Simulation summary

In the lab, SiO2 (amorphous) shows a bulk modulus of 37.8 GPa (298 K). When beta-cristobalite SiO$_{2}$ (space group Fd-3m) is calculated with the RPA on the bulk modulus (on r2SCAN's orbitals), the bulk modulus by the RPA is 156 GPa.

We ran r²SCAN on PtSiO$_{4}$ (space group P-31m) and found that its energy of formation is -1.77 eV per atom.